Formula, System, Theory, Remark, Result
single W adatom on the Si-terminated C11b WSi₂(112) surface, surface atoms displaced to the lowest-energy structure found in the as-cut cell, DFT-r2SCAN, not checked against measurements; its lowest form is W on Si's site plus Si adatom; a lower path may exist; may depend on the cell's size; uses lower magnetic states in which it wasn't relaxed; this form of the face wouldn't be stable in equilibrium, "harmonic TST attempt frequency for the [111̄] hop 220 THz; abs(ν‡), imaginary mode at the transition state, along [111̄] 2.5 THz"
Ni adatom on Ni/Si-terminated δ-Ni2Si(101), "unreconstructed surface, lowest-energy termination", DFT-r2SCAN, not checked against measurements; may include the magnetism of the slab's underside; uses lower magnetic states in which it wasn't relaxed, "harmonic TST attempt frequency for the [010] hop 2.9 THz; abs(ν‡), imaginary mode at the transition state, along [010] 1.3 THz"
Si surface vacancy on C11b MoSi₂(110) with Mo/Si termination, bulk-truncated surface, DFT-r2SCAN, not checked against measurements; this ideal face wouldn't be stable in equilibrium, "harmonic TST attempt frequency for the hop across [1̄10] 11 THz; TS imaginary frequency, magnitude, across [1̄10] 2.1 THz"